- BH<sub>3</sub>* → BH<sub>2</sub>* + H* on Ru(0001) already carrying 11.8 × 10¹⁴ F adatoms/cm², periodic surface cell of 1.02 square nanometres: r2SCAN+rVV10//rev-vdW-DF2 (remark: the same calculation in rev-vdW-DF2 missed its lab check on clean surfaces' barriers; the barrier may be too high, as the path starts above the reactants' lowest state; any barrier to entering the layer is left out) E<sub>TS</sub> relative to the gas-phase reactant -0.65 eV
- gaseous CrO2Et, name: ethyldioxochromium: ωB97M-V//ωB97X-D3(BJ) (remark: not checked against measurements) adiabatic IE 9.15 eV
- GaN(10-10), with one F on each top Ga and one H on each top N, band of the antisymmetric Ga-N stretch of NH bonded to three Ga (mixed with the skeletal bend at NH bonded to three Ga; skeletal bend at Ga bonded to F and three N; 11 modes per cell), slab model with a cell area of 1.0 nm²: PBEsol avg. bond length (stretching bonds) 1.942 Å
- Ga<sub>2</sub>O<sub>3</sub> in the amorphous state, O atom (bonded to 3 Ga; 3.73 Å from the defect) at interstitial H (charge -1; as a hydroxyl; nearest metals Ga at 2.6 Å, Ga at 2.6 Å, Ga at 2.8 Å, Ga at 2.8 Å and Ga at 2.9 Å): r2SCAN (remark: such values missed their lab check; a learned potential made the glass; metals trap two of the electrons, and in HSE06 such forms are almost never as stable as charge +1) ¹⁷O quadrupole coupling constant (C_Q) 3.70 MHz, quadrupolar asymmetry parameter η<sub>Q</sub> 0.72
- gas-phase dissociation SiF2(NEtMe) → SiF(NEtMe) + F: ωB97M-V//ωB97X-D3(BJ) (remark: not checked against measurements) bond dissociation energy (BDE) at 0 K 4.32 eV
- O vacancy near the interface of a SiO<sub>2</sub> layer on the polar faces of GaN, 2.7 Å inside the a-SiO<sub>2</sub> layer, measured from interface 2 with the N-face (000-1) of GaN, site bonded to 2 Si atoms, with the Fermi level at the GaN VBM and the O<sub>2</sub> molecule as the chemical-potential reference: r2SCAN (remark: one site in one model; not checked against measurements) E^f (q = +1) 3.90 eV, E^f (q = 0) 5.85 eV
- amorphous LaAlO3, reaction La-O + NH3 → La-NH2 + H-O of one molecule with one La-O bond, at one 2.37 Å bond picked for a low product, with the attacked La bonded to 6 O, and the leaving O to 4 La at angles of 96°, 115° and 138° to the bond: rev-vdW-DF2 on r2SCAN+rVV10 geometries (remark: barely checked against measurements; a learned potential made the glass; other bonds change too; probably about 0.2 eV too low, to judge by coupled cluster on molecules; the search is unsure in glasses with a metal; includes the molecule's move from another atom, where it may react more easily; the attacked bond doesn't fully break) transition-state energy above the molecule's lowest state beside the bond 1.80 eV
- gas-phase dissociative ionization e⁻ + SeHEt → SeH + C2H5⁺ + 2 e⁻: CCSD(T)//ωB97X-D3(BJ) (remark: not checked against measurements) 0 K thermochemical limit for the reaction 10.70 eV
- amorphous In-Ga-Zn oxide (In:Ga:Zn = 5:1:3), O atom (bonded to 2 In and 1 Ga; 3.92 Å from the defect) at interstitial H (charge +1; as a hydroxyl; nearest metals Zn at 2.2 Å, Ga at 2.4 Å, In at 2.5 Å, In at 2.8 Å and In at 2.9 Å): r2SCAN (remark: such values missed their lab check; a learned potential made the glass; the sign means little, as η is near 1) ¹⁷O quadrupole coupling constant (C_Q) 3.63 MHz, quadrupolar asymmetry parameter η<sub>Q</sub> 0.93
- Sn-doped Si<sub>3</sub>Ge (P-4m2, 2.08% of Si sites substituted, 7.5×10²⁰ cm⁻³), ordered alloy, periodic array of neutral dopants, site beside 2 Si and 2 Ge, at the undoped r2SCAN lattice, site symmetry mm2, no spin-orbit coupling: TASK on r2SCAN geometries (remark: not checked against measurements; another form is close in energy, and other methods may prefer it) conduction band velocity renormalization v/v<sub>undoped</sub> at the nominal Fermi level for one electron per dopant (corrected for Brillouin-zone folding) 0.99, conduction-band spectral weight after unfolding, at the energy one electron per impurity atom would reach 99 %, Sn-projected weight of the conduction band at the E<sub>F</sub> expected for one electron per dopant 2.0 %, host CB weight on the substitution site before doping (at E<sub>F</sub> for one electron per dopant) 1.5 %
- clean TiN(100) surface, reaction Ru(EtCp)2 → C14H17Ru* + H* (by C-H scission, on the surface's metal atoms; Ru(EtCp)2 = bis(ethylcyclopentadienyl)ruthenium) at a full inhibitor layer of trimethoxy(propyl)silane (bound by Si(nPr)(OMe)3 → SiC5H13O2* + CH3O*; 1.7 per nm²), in-plane cell area 1.78 nm², pressure of the gas 10 Pa: transition-state theory on r2SCAN+rVV10 (remark: not checked against measurements; from a constrained structure, not a true saddle; other bonds change too; with estimated vibrations) log10(k_−1/s⁻¹) for the reverse step at 250 °C 12.7, log10 of the reaction probability at 250 °C -18.2
- (110) surface of silicon with every outermost atom terminated by a single hydrogen atom, etch step (*Si)(*SiH)SiF2 → the surface without it + SiF2(g) (SiF2 leaving; once the site has reacted with 1 HF), lateral cell size: 1.25 nm²: rev-vdW-DF2//r2SCAN+rVV10 (remark: not checked against measurements) reaction energy (to the adsorbed products, before desorption) 1.26 eV
- hydroxylated monoclinic ZrO2(-111), with 4.5 bridging OH per nm², reaction butanal → C4H7O* + H* (as an enolate), 1.33 nm² cell: HSE06-D3(BJ)//r2SCAN+rVV10 (remark: r2SCAN+rVV10 missed its lab check on barriers) saddle-point energy relative to the isolated reactants -0.71 eV
- the gas-phase dissociative electron attachment e⁻ + Ta(NtBu)(OH)3 → Ta(NtBu)(OH)2 + OH⁻: ωB97M-V//ωB97X-D3(BJ) (remark: not checked against measurements) 0 K thermochemical limit for the reaction 3.70 eV
- a free-standing (100) film of 6 cation layers cut from polar orthorhombic (Pca21) HfO2, polar axis c, 1×2 cell, bare, doped with 2 Al for Hf and 1 O vacancy per 51 Å² cell, dopants in the second cation layer: r2SCAN+rVV10 (remark: not checked against measurements; the doped film is only metastable; the k-mesh can miss a band edge) ionization energy of the surface near the dopants 7.58 eV, ionization energy (IE) on the side opposite the dopants 7.65 eV, electron affinity χ on the dopant side 3.45 eV, EA (far face) 3.52 eV, calculated bandgap energy (counting any surface states) 4.13 eV
- InF3(01-12), ligand transfer F* + Sn(acac)2 → acac* + SnF(acac), which hands acac to a top In atom (originally bonded to 6 F), 1.17 nm² cell: rev-vdW-DF2//r2SCAN+rVV10 (remark: not checked against measurements; crowded by its periodic images) binding energy of the reactant on the surface before reaction (negative if bound) -1.53 eV
- gas-phase dissociative ionization e⁻ + SiEtCl3 → SiCl3 + C2H5⁺ + 2 e⁻: CCSD(T)//ωB97X-D3(BJ) (remark: not checked against measurements) 0 K thermochemical limit for the reaction 12.00 eV
- reaction SiN* → N* + Si* on Si-terminated CoSi<sub>2</sub>(111): optB88-vdW//rev-vdW-DF2 (remark: not checked against measurements; the surface itself rearranges) ΔE<sub>rxn</sub> (species adsorbed separately) 0.95 eV
- single interstitial Rh atom in a-HfSiO<sub>4</sub>, defect charge +1, E<sub>F</sub> at mid-gap, mean over cells (lowest-energy site in each): r2SCAN+rVV10 on r2SCAN geometries (remark: not checked against measurements; a learned potential made the glass) solution energy with respect to elemental bulk Rh 2.22 eV, solution energy relative to an isolated Rh atom -3.57 eV
- adsorbed cyclo[CCHCH<sub>2</sub>CHCHCHCHCH] on the Al-terminated θ-CuAl<sub>2</sub>(001) surface: rev-vdW-DF2 nearest surface Al distance from adsorbate C 1.99 Å, longest C-C bond length in the adsorbate 1.55 Å
- Σ3 ATGB with boundary planes (11-1) and (-1-15) and tilt axis [1-10] in cubic rock-salt TiC: PBEsol (remark: not checked against measurements) specific grain boundary energy 2.214 J m⁻²
- substitutional Ni on the Al site of the Σ9(221)[1-10] symmetric tilt grain boundary in CsCl-type NiAl, solute coverage 1.35 atoms/nm²: r2SCAN (remark: not checked against measurements; a lower structure may exist) energy of segregation from the same kind of site in bulk NiAl to the most stable site (negative if bound) -0.28 eV
- cubic rocksalt (B1) GaN with zinc and niobium substituting 16.7% and 8.33% of the cations, respectively, stress-free, Ga<sub>36</sub>Zn<sub>8</sub>Nb<sub>4</sub>N<sub>48</sub> SQS supercell, one configuration: LDA (remark: the same calculation in r2SCAN+rVV10 missed its lab check) total energy difference with respect to the wurtzite phase 670.3 meV per formula unit
- solid C2H10BN (SMILES [BH3-][NH+](C)C), P21/c molecular crystal with 4 formula units in the primitive unit cell: r2SCAN+rVV10//rev-vdW-DF2 (remark: the same calculation in rev-vdW-DF2 missed its lab check on differences between like compounds; melting and decomposition are ignored) log10 vapour pressure (Pa) at 25 °C 0.6, log10 vapour pressure (Pa) at 75 °C 2.5, log10 vapour pressure (Pa) at 125 °C 3.9, temperature giving 1 Torr saturation vapor pressure over the solid 338 K
- [SiO(OH)<sub>3</sub>]- (solvent: water), tetrahedrally coordinated, S = 0 state: ωB97M-V/SMD//B3LYP-D4 with no outer waters q<sub>IAO</sub>(Si) 1.86 e, IAO group charge averaged over the hydroxide ligands -0.54 e, IAO charge on the oxo ligand -1.24 e, most positive H atomic charge (IAO) 0.410 e
- amorphous mixed oxide of indium, gallium and zinc in the atomic proportions 2:1:2, O atom (bonded to 3 In and 1 Ga; to 1 In, 1 Ga and 1 Zn without the defect; 2.55 Å from the defect) at interstitial H (charge -1; as H on metal; nearest metals Zn at 1.6 Å, Ga at 1.8 Å, In at 3.0 Å, Zn at 3.5 Å and In at 3.5 Å): r2SCAN (remark: not checked against measurements; a learned potential made the glass; usually not the lowest form at this charge; includes a lasting rearrangement of the glass; without the cell's charged background, about 0.2 eV higher per unit of positive charge; with the core hole its sign may differ) O 1s binding energy shift without final-state effects, relative to the O average in the defect-free film -0.33 eV, O 1s binding energy shift without final-state effects, relative to the same atom in the absence of the defect 0.00 eV
- cubic copper (space group No. 225), atomic hydrogen adsorbed on the (111) surface, stepped (557) without reconstruction, close-packed A step with fourfold microfacet, 12.4 Å terrace width, 7.6 Å of step per H: PBEsol (remark: not checked against measurements) E<sub>terrace</sub> − E<sub>step</sub> (total energies at the most stable site of each kind, positive if the step is preferred) 0.07 eV, change in step energy per unit length on moving H from the terrace to the step -9 meV/Å, log₁₀ of the step/terrace Boltzmann population ratio per site at 25 °C (lowest-energy site of each, dilute limit) 1.1, log₁₀ of the step/terrace Boltzmann population ratio per site at 200 °C (lowest-energy site of each, dilute limit) 0.7, log₁₀ of the step/terrace Boltzmann population ratio per site at 400 °C (lowest-energy site of each, dilute limit) 0.5
- aqueous conversion of [Cu(NH2OH)2(H2O)]⁺ (T-shaped, singlet, ligand bound by 2 amine N, protonated at O on N ×2) to [Cu(NH2OH)2(H2O)2]⁺ (seesaw, singlet, ligand bound by 2 amine N, protonated at O on N ×2), balanced by liquid water; ligand, in any protonation state: hydroxylamine: LC-ωPBE-D3(BJ)/SMD//B3LYP-D4 with no outer waters (remark: not checked against measurements) change in standard Gibbs free energy at 25 °C 21.6 kJ mol⁻¹
- an isolated pair of neutral Ne and Te atoms, lowest electronic state found: scalar-relativistic r2SCAN energy gap between the two lowest electronic configurations found at 2.4 Å 0.58 eV, energy gap between the two lowest electronic configurations found at 2.6 Å 0.34 eV, energy gap between the two lowest electronic configurations found at 2.8 Å 0.20 eV, energy gap between the two lowest electronic configurations found at 3 Å 0.11 eV, energy gap between the two lowest electronic configurations found at 3.25 Å 0.06 eV
- the gas-phase ligand exchange RhCl(PF3)2 + SiH2Cl2 → RhH(PF3)2 + SiHCl3: ωB97X-D3(BJ) length of the newly formed Rh–H bond in the first product 1.63 Å, Rh–H Mayer bond order in the first product (new bond) 0.71, Rh Hirshfeld charge (first product) 0.07 e, length of the new silicon–chlorine bond in the second reaction product 2.03 Å, Si-Cl Mayer BO (bond formed, product 2) 1.22, Hirshfeld charge of the silicon atom in the second product 0.35 e
- amorphous In-Ga mixed oxide with a molar In-to-Ga ratio of 1:1, In atom (bonded to 5 O; 3.58 Å from the defect) at interstitial H (charge -1; as a hydroxyl; nearest metals Ga at 2.4 Å, In at 2.6 Å, In at 2.7 Å, Ga at 2.8 Å and Ga at 2.9 Å): r2SCAN (remark: not checked against measurements; a learned potential made the glass; the structure isn't a minimum in HSE06; metals trap two of the electrons, and in HSE06 such forms are almost never as stable as charge +1; includes a lasting rearrangement of the glass; without the cell's charged background, about 0.2 eV higher per unit of positive charge; with the core hole its sign may differ) In 1s binding energy shift without final-state effects, relative to the In average in the defect-free film -0.37 eV, In 1s binding energy shift without final-state effects, relative to the same atom in the absence of the defect -0.16 eV
- gaseous SiMe3I, name: iodotrimethylsilane: binary-encounter-Bethe (BEB) theory on Hartree-Fock orbitals with an ωB97M-V threshold (remark: not checked against measurements) 70 eV total electron ionisation (EI) cross-section 17.3 Å², 100 eV total electron ionisation (EI) cross-section 16.3 Å², 200 eV total electron ionisation (EI) cross-section 12.3 Å², 500 eV total electron ionisation (EI) cross-section 6.93 Å², 1000 eV total electron ionisation (EI) cross-section 4.14 Å²